Computed values

PaTi30C31 (R-3, #148) | DFT-r2SCAN | formation energy: -0.93 eV per atom
Nb11Pd (P4/mmm, #123) | DFT-r2SCAN | formation energy: -0.05 eV per atom
CsTi9In2Bi5 (Amm2) | r2SCAN+rVV10 | formation energy: -0.22 eV per atom
KNH2 (P21/m, #11) | vdW-DF3-opt2 | formation energy: -0.41 eV per atom [measured: formation enthalpy = -118 kJ/mol (298 K)]
Y4Hf5N10 (P2/m, #10) | DFT (LDA) | formation energy: -2.04 eV per atom
TbNiAl2 (Cmcm, #63) | DFT-r2SCAN | formation energy: -0.68 eV per atom
K6Pd3Br4Cl8 (Amm2, #38) | r2SCAN+rVV10 | formation energy: -1.55 eV per atom
CaTi8O6 (P2/m, #10) | DFT-r2SCAN | formation energy: -2.32 eV per atom
Sc2CI (P63/mmc, #194) | DFT-r2SCAN | formation energy: -0.90 eV per atom
β′-NbRu | DFT-r2SCAN | formation energy: -0.23 eV per atom
ScHf2ZrC2N2 (Pmma) | DFT-r2SCAN | formation energy: -1.61 eV per atom
TlMg7RhSn15O40 (P1) | DFT-HSE06 | formation energy: -1.80 eV per atom
Mg3B2N4 (Ccce, #68) | DFT-HSE06 | formation energy: -0.97 eV per atom
AgCuAl2Se4 (I-42m, #121) | DFT-r2SCAN | formation energy: -0.71 eV per atom
SnTe (Pnma) | vdW-DF3-opt2 | formation energy: -0.27 eV per atom [measured: SnTe (cubic, Fm-3m): formation enthalpy = -61.1 kJ/mol]
ScGaB (P-3m1, #164) | DFT-r2SCAN | formation energy: -0.55 eV per atom